Task: estimate the r2SCAN+rVV10 result for the reaction O-H* + Ru(EtCp)(NC4H4) → O-Ru(NC4H4)* + EtCpH (Ru(EtCp)(NC4H4) = (ethylcyclopentadienyl)(pyrrolyl)ruthenium) on amorphous SiO2 with 4.1 OH/nm² (supercell area of 1.45 nm²) (remark: one patch of a glass that a learned potential made; the reference surface relaxed to a lower form; the slab has a lower form).
Answer: H-C distance at the transition state (a bond that the reaction forms) 1.10 Å, Ru-O distance at the transition state (a bond that the reaction forms) 3.01 Å, O-H distance at the transition state (a bond that the reaction breaks) 2.37 Å and lower bound on the transition state's imaginary frequency 55 cm-1

Task: estimate the ωB97M-V//r2SCAN+rVV10 result for the ligand transfer F* + TiCl4 → Cl* + TiFCl3, which hands Cl to a top Al atom (originally bonded to 5 F) on α-AlF3(01-12) at its fivefold site (1.92 nm² cell) (remark: r2SCAN+rVV10 missed its lab check on barriers; a higher saddle may lie on the way; a lower path may exist; the ligand ends on another atom; the saddle may be that of another motion).
Answer: overall barrier (largest rise from any state to a later one, desorption included) 1.62 eV

Q: What does HSE06 on r2SCAN geometries give for an O atom (bonded to 2 In and 1 Ga; 3.30 Å from the defect) at an O vacancy holding two H (charge +2; as one H on metal and a hydroxyl; the missing O was bonded to 2 In, 1 Ga and 1 Zn; nearest metals Ga at 1.9 Å, In at 2.2 Å, In at 2.6 Å, Zn at 2.6 Å and Zn at 3.5 Å) in InGaZnO4 in a low-density amorphous state at 4.75 g/cm³ (remark: such values missed their lab check; a learned potential made the glass)?
A: The quadrupole coupling C_Q of ¹⁷O is -5.65 MHz.

Task: estimate the hybrid DFT (HSE06) result for P21/c monoclinic ZrO2 with cation-site Gd (12.5%) and anion-site F (6.25%) (unstressed, disorder represented by a single Zr28Gd4O60F4 quasirandom cell) (remark: not checked against measurements).
Answer: shortest edge of the pseudocubic cell 5.221 Å, middle edge of the pseudocubic cell 5.229 Å and longest edge of the pseudocubic cell 5.378 Å

Q: What does DFT (r2SCAN) give for an In atom (neighbours O at 2.07, 2.10, 2.14, 2.22 and 2.29 Å; nearest metal Ga at 3.03 Å) in amorphous indium gallium oxide with an atomic In:Ga ratio of 3:1 (quenched structure 2, no defects) (remark: not checked against measurements; a learned potential made the glass)?
A: The initial-state In 1s binding-energy shift (relative to its element's mean in the defect-free film) is -0.09 eV.

Q: What does HSE06 on r2SCAN geometries give for an In atom (bonded to 5 O; 3.91 Å from the defect) (the higher in coupling of 2 such) at an O vacancy (charge 0; the missing O was bonded to 2 In and 3 Zn; nearest metals Zn at 2.0 Å, In at 2.0 Å, Zn at 2.1 Å, In at 2.2 Å and Zn at 2.5 Å) in amorphous indium zinc oxide with an atomic In:Zn ratio of 1:2 (remark: such values missed their lab check, which had only other elements; a learned potential made the glass; it may ionize in a larger cell)?
A: The quadrupole coupling C_Q of ¹¹⁵In is 182 MHz.

Q: What does DFT (r2SCAN) give for an O atom (of a hydroxyl; neighbours Zn at 2.05 Å (which has 4 O), In at 2.21 Å (6 O), Zn at 2.25 Å (5 O); H at 0.989 Å; 0.99 Å from the defect) at interstitial H (charge -1; as a hydroxyl; nearest metals Zn at 2.0 Å, Zn at 2.2 Å, Zn at 2.6 Å, In at 2.6 Å and Zn at 2.7 Å) in amorphous indium zinc oxide with an atomic In:Zn ratio of 1:3 (remark: such values missed their lab check; a learned potential made the glass; it may ionize in a larger cell; metals trap two of the electrons, and in HSE06 such forms are almost never as stable as charge +1)?
A: The quadrupole coupling C_Q of ¹⁷O is -4.65 MHz and the field-gradient asymmetry η is 0.31.

Task: estimate the r2SCAN+rVV10 result for one Cl2 molecule in porous OSG low-k dielectric (SiCOH) with Si:CH3 = 3:2 (represented by Si27C18O45H54) (site of lowest insertion energy in one supercell, nearest atom of the unperturbed glass 3.02 Å from its center, tightest contact Cl–O 2.69 Å, thermal motion neglected) (remark: the glass is a bond-switching model; for the intact gas, which may also react with the glass).
Answer: harmonic wavenumber of the guest with the glass held still (highest mode) 510 cm-1, harmonic wavenumber of the guest with the glass held still (2nd highest mode) 100 cm-1, harmonic wavenumber of the guest with the glass held still (3rd highest mode) 90 cm-1, harmonic wavenumber of the guest with the glass held still (4th highest mode) 60 cm-1, harmonic wavenumber of the guest with the glass held still (5th highest mode) 40 cm-1 and harmonic wavenumber of the guest with the glass held still (6th highest mode) 30 cm-1

Task: estimate the LDA + Landauer transport result for Mn at the Σ5 (310)[001] symmetric tilt grain boundary in fcc Rh (on Rh sites, solute coverage 1.09 atoms/nm²) (remark: the same calculation in r2SCAN missed its lab check on pure metals' clean boundaries; what a magnetic solute adds depends strongly on the functional; may not be converged).
Answer: specific resistance of one spin channel alone (spin up) 1.07 fΩ m² and specific resistance of one spin channel alone (spin down) 1.04 fΩ m²

Task: estimate the rev-vdW-DF2 result for the band of the bend of H bonded to two Si (one mode per cell) at the reacting site after the step SiH2Cl* → SiH* + HCl(g) (at two bonded surface atoms (Si-SiH2Cl and Si-H)) on otherwise H-covered Si(110) (1.3 nm² cell) (remark: not checked against measurements; the product may have lower forms).
Answer: infrared intensity (per cell, field normal to the surface) 1.8 km/mol

Q: What does r2SCAN-D4//ωB97X-D3(BJ) give for the bimolecular gas-phase exchange TiF4 + Al(C2H5)3 → Ti(C2H5)F3 + Al(C2H5)2F (remark: not checked against measurements)?
A: The transition-state enthalpy at 298 K (relative to the separated reactants, singlet path, step 2 of 2) is -51.0 kJ/mol.

Q: What does r2SCAN with HSE06 band edges give for interstitial Pd in beta-Si3N4 (P63/m) (remark: a lower state may be missing)?
A: The zero phonon line (electron capture at charge +1) is 3.97 eV, the relaxation energy (electron capture at charge +1) is 0.99 eV, the mean phonon energy (electron capture at charge +1) is 62 meV, the classical barrier to nonradiative capture (electron capture at charge +1) is 2.23 eV and the emission width at 300 K (electron capture at charge +1) is 0.64 eV.

Task: estimate the scalar-relativistic CCSD(T) result for a free pair of neutral calcium and arsenic atoms (lowest electronic state found, head-on collision, vs. center-of-mass energy) (remark: not checked against measurements).
Answer: distance of closest approach (at 1 eV) 2.107 Å, distance of closest approach (at 3 eV) 1.914 Å, distance of closest approach (at 10 eV) 1.621 Å, distance of closest approach (at 30 eV) 1.328 Å, distance of closest approach (at 100 eV) 1.035 Å and distance of closest approach (at 300 eV) 0.768 Å

Task: estimate the HSE06 (relaxed in HSE06) result for O interstitial in an amorphous In-Ga mixed oxide (In:Ga = 1:5 by moles of metal) (site where the 0 charge state forms a peroxide anion, each O coordinated to two Ga, at 1.97 and 2.01 Å for one O and 1.92 and 2.02 Å for the other) (remark: a learned potential made the glass; not checked against measurements, and a related check on crystals missed; one site in one model).
Answer: transition level below conduction band (0/-1) 0.62 eV, transition level below conduction band (-1/-2) 1.98 eV, transition level above valence band (0/-2) 1.78 eV, transition level above valence band (0/-1) 2.46 eV and transition level above valence band (-1/-2) 1.10 eV

Task: estimate the r2SCAN+rVV10 result for a surface Ru atom (bonded to 9 Ru, and to Ga of the adsorbate; 1.2 Å below the adsorbate-free surface's top heavy atom) beside reacted GaCl3 (split into ClGa (on Ru) and 2 × Cl (on Ru)) on Ru(0001), with a quarter layer of O in hcp hollows (2×2) (coverage 0.99 per nm²) (remark: other products may be lower).
Answer: shortest bond length Ru-Ru 2.54 Å, longest bond length Ru-Ru 2.71 Å and bond length Ru-Ga (to the adsorbate) 2.38 Å

Task: estimate the DFT (r2SCAN) result for silicon-on-niobium-site plus niobium monovacancy pair in NbSi2 (P6222) (remark: not checked against measurements; a lower path may exist).
Answer: migration volume (along c) 12.5 Å³, Vineyard attempt frequency (along c) 23 THz and magnitude of the saddle's imaginary frequency (along c) 2.1 THz

Q: What does DFT-LDA give for Ruddlesden-Popper Sr4Ti3O10 ((001) film clamped to the lattice of SrRuO3, space group Cmce, the ideal Ruddlesden-Popper cell's axes a ≤ b, single domain at 0 K and fixed strain) (remark: the same calculation in r2SCAN+rVV10 missed its lab check; functionals disagree on whether it's polar; its symmetry isn't settled)?
A: The mean static permittivity is 242, the static permittivity normal to the film is 34.2, the static permittivity along a is 346, the static permittivity along b is 346 and the static permittivity along c is 34.2.

Q: What does scalar-relativistic r2SCAN give for a free pair of neutral chlorine and germanium atoms (lowest state found, φ defined by V(r) = (Z_1Z_2e²/4πε_0r)φ(r)) (remark: not checked against measurements)?
A: The screening function (0.2 Å apart) is 0.260, the screening function (0.25 Å apart) is 0.201, the screening function (0.3 Å apart) is 0.155, the screening function (0.35 Å apart) is 0.123, the screening function (0.4 Å apart) is 0.0996 and the screening function (0.45 Å apart) is 0.0824.

Q: What does PBEsol ΔSCF on HSE06 geometries give for a Si atom (bonded to 1 S at 2.12 Å and 3 Si at 2.33 to 2.40 Å; bonded to the added S; 0.8 Å into the Si from the interface) at a Si dangling bond (backed by three Si, a model of the Pb1 centre) with added SH (charge 0; 0.4 Å into the amorphous SiO2 from the interface) in a stack of SiO2 on (001) silicon (remark: atoms' shifts narrowly missed their lab check; one small model of the interface; the frozen core made Si's shifts 12% too large in test molecules)?
A: The core-level Si 2p binding-energy shift (relative to the mean line inside the Si without the defect) is 0.41 eV, the initial-state part of the Si 2p shift (relative to the mean line inside the Si without the defect) is 0.14 eV and the final-state (screening) part of the Si 2p shift (relative to the mean line inside the Si without the defect) is 0.27 eV.

Q: What does r2SCAN-D4//ωB97X-D3(BJ) give for the gas-phase dissociative ionization e⁻ + ZrCp2Cl → ZrCpCl + Cp⁺ + 2 e⁻ (remark: not checked against measurements)?
A: The thermochemical threshold energy at 0 K is 12.48 eV.

Q: What does r2SCAN+rVV10 give for the reaction Si-OH + H2 → Si-H + H2O of one molecule with one Si-OH bond in amorphous SiO2 with one OH group to six Si (modelled as Si36O75H6) (at one 1.6 Å bond picked for a low product, with the attacked Si bonded to 4 O, and the leaving O to 1 H and 1 Si at an angle of 118° to the bond) (remark: barely checked against measurements; the glass is a bond-switching model; probably about 0.2 eV too low, to judge by coupled cluster on molecules; the highest of 2 saddles)?
A: The transition-state energy (relative to the free gas and the empty glass) is 2.37 eV and the activation barrier (from the molecule's lowest state beside the bond) is 2.49 eV.

Q: What does RPBE on r2SCAN geometries give for dissolved Mo in ZrN (Fm-3m) (rich limits set by the pure elements or spontaneous vacancies, ignoring other compounds) (remark: not checked against measurements)?
A: The equilibrium activation energy of diffusion as an interstitial, from its most stable site (Zr-rich) is 8.09 eV and the equilibrium activation energy of diffusion as an interstitial, from its most stable site (N-rich) is 10.06 eV.

Task: estimate the RPBE on r2SCAN+rVV10 geometries result for single Sb adatom on a free-standing pristine 1H-MoSe2 monolayer (remark: the same calculation in r2SCAN+rVV10 missed its lab check).
Answer: binding energy (at its deepest site, against the free atom, positive if bound) -0.07 eV and energy relative to the free atom (at the transition state for passing through) 4.93 eV

Q: What does r2SCAN+rVV10 give for single Al atom on suspended single-layer GaS with one V_S in the top face (adsorbed from below)?
A: The Bader charge of Al is 0.89 e, the Hirshfeld moment of Al is 0.00 μB, the net spin moment is 1 μB and the shortest Al-S distance is 2.65 Å.